Simulation summary

Formula; Symmetry; System; Theory; Remark; Result
anatase titania; No. 141; pair made of Al at the Ti position and interstitial H, charge 0, C1 symmetry, local vibrational mode: the 2nd highest of 2, a bend or wag of H across its bond to O; RPBE at r2SCAN's lattice; -; ω_harm 950 cm-1
ZrO2 (polar orthorhombic, Pca2_1) co-doped with Gd on 3.12% and Sc on 3.12% of cation sites, with charge-compensating vacancies on 1.56% of the O sublattice; -; stress-free, one quasi-random Zr30GdScO63 cell, uniform polarization reversal with oxygen crossing the cation planes, through Pbcm; DFT (r2SCAN); not checked against measurements; "ferroelectric switching barrier 142.7 meV per formula unit; energy of the polarization-reversed state with respect to the starting state, for a fixed dopant arrangement 2.8 meV per formula unit; c-axis spontaneous polarization, half the polarization change on switching 67.4 μC/cm²"